First-principles data

1. substitutional hydrogen on an oxygen site (H_O) in amorphous InGaZnO$_{4}$, 4-site average, local environment 3 In + 1 Ga: HSE06 (remark: a learned potential made the glass; not checked against measurements; in r2SCAN it would probably ionise first at some sites) minimum barrier for a single hop converting M–H to hydroxyl, q = +1 1.26 eV
2. substitutional hydrogen on an oxygen site (H_O) in amorphous Ga$_{2}$O$_{3}$, average over sites: HSE06 (remark: a learned potential made the glass; not checked against measurements) minimum barrier for a single hop converting M–H to hydroxyl, q = +1 1.38 eV, ΔE‡ of the lowest-barrier H hop among metals, defect charge +1 1.63 eV
3. V_O defect in amorphous In-Ga oxide, In/Ga = 1/1, mean of 7 O sites, each with 2 In + 1 Ga nearest neighbours: HSE06 (remark: a learned potential made the glass; not checked against measurements) lowest single-hop vacancy migration barrier, charge +2 0.73 eV
4. an interstitial H2 molecule in amorphous In-Zn oxide (In:Zn = 2:1), mean over sites beside voids: HSE06 (relaxed in HSE06) (remark: a learned potential made the glass; not checked against measurements; only 4 of 8 sites gave a value) lowest single-hop barrier (charge 0, from one H on metal and a hydroxyl to H2) 0.71 eV, lowest single-hop barrier for H$_{2}$ dissociation into a metal-bound H and a hydroxyl in charge state 0 0.53 eV, barrier height of the easiest single hop of H$_{2}$ to a new site, charge state 0 0.87 eV